With r2SCAN, we obtain for GaGe3N5 (space group P21, no. 4) a volume of 12.3 Å³ per atom.